R-3c Ba3W2O9(01-12) on C2/m AlNbO4(110) by r²SCAN+rVV10 => work per unit area to separate the interface into two free surfaces 1.16 J/m2, minimum distance across the interface d_min 1.88 angstrom, potential step due to the interface dipole -1.63 eV
rhombohedral potassium bismuth sulfide (10-11)/hexagonal molybdenum ditelluride (0001), lattice match 2 by r²SCAN+rVV10 => work per unit area to separate the interface into two free surfaces 0.240 J/m2, minimum distance across the interface d_min 3.38 angstrom, potential step due to the interface dipole -0.182 eV
hexagonal ruthenium(0001)/rhombohedral RbNdS2(10-14) by r²SCAN+rVV10 (remark: this method failed a lab check: work of separation) => work per unit area to separate the interface into two free surfaces 1.29 J/m2
orthorhombic AlInN2(100) [wurtzite (11-20)]/hexagonal molybdenum diselenide (0001) by r²SCAN+rVV10 => work per unit area to separate the interface into two free surfaces 0.463 J/m2, minimum distance across the interface d_min 2.99 angstrom, potential step due to the interface dipole 0.170 eV
cubic aluminum(110)/monoclinic indium tantalate (010), lattice match 2 by r²SCAN+rVV10 (remark: this method failed a lab check: work of separation) => work per unit area to separate the interface into two free surfaces 1.69 J/m2
P212121 KAs(001) on P42/mnm FeF2(001), fit 2 by r²SCAN+rVV10 => work per unit area to separate the interface into two free surfaces 1.10 J/m2, minimum distance across the interface d_min 2.45 angstrom, potential step due to the interface dipole -2.55 eV
Pnma Nb2C(100) on Pnma TiSi(110) by r²SCAN+rVV10 => work per unit area to separate the interface into two free surfaces 3.28 J/m2, minimum distance across the interface d_min 2.09 angstrom, ΔΦ (film relative to the substrate) -0.482 eV
P-31c Ti3O(0001) on Cmcm Hf3AlN(010) by r²SCAN+rVV10 => work per unit area to separate the interface into two free surfaces 4.02 J/m2, minimum distance across the interface d_min 2.70 angstrom, ΔΦ (film relative to the substrate) 0.498 eV
Pnna GeAsSe(001) on P21 HfZrO4(001) [ferroelectric hafnia (100)] by r²SCAN+rVV10 => work per unit area to separate the interface into two free surfaces 0.491 J/m2, minimum distance across the interface d_min 2.94 angstrom, potential step due to the interface dipole -0.872 eV
cubic boron phosphide (110)/monoclinic Cu2SiSe3(010) by r²SCAN+rVV10 => work per unit area to separate the interface into two free surfaces 1.18 J/m2, minimum distance across the interface d_min 2.03 angstrom, potential step due to the interface dipole 0.527 eV
cubic niobium nitride (100)/hexagonal magnesium(10-10) by r²SCAN+rVV10 => work per unit area to separate the interface into two free surfaces 1.48 J/m2, minimum distance across the interface d_min 2.08 angstrom, ΔΦ (film relative to the substrate) -0.365 eV
Im-3m Na(110) on Pnma NiGe(001), fit 3 by r²SCAN+rVV10 => work per unit area to separate the interface into two free surfaces 1.37 J/m2, minimum distance across the interface d_min 2.81 angstrom, ΔΦ (film relative to the substrate) -1.64 eV
Im-3m Ta(110) on P63/mmc Dy(0001), fit 2 by r²SCAN+rVV10 => work per unit area to separate the interface into two free surfaces 3.29 J/m2, minimum distance across the interface d_min 2.89 angstrom, ΔΦ (film relative to the substrate) 1.64 eV
antimony(0001) in contact with niobium pentoxide (110) (B-type pentoxide type) by r²SCAN+rVV10 (remark: this method failed a lab check: a work of adhesion's change between two substrates) => reversible work per unit area to separate the interface into two free surfaces 0.350 J/m2, interfacial work of adhesion (bounded above by 2γ of the metal) 0.351 J/m2, contact angle θ 80.2 degrees
tetragonal germanium dioxide (110)/rhombohedral strontium cyanamide (01-12), lattice match 2 by r²SCAN+rVV10 => work per unit area to separate the interface into two free surfaces 1.15 J/m2, minimum distance across the interface d_min 1.88 angstrom, potential step due to the interface dipole 3.09 eV
orthorhombic calcium metaniobate (100)/cubic aluminum arsenide (110) by r²SCAN+rVV10 => work per unit area to separate the interface into two free surfaces 0.621 J/m2, minimum distance across the interface d_min 1.78 angstrom, potential step due to the interface dipole -2.52 eV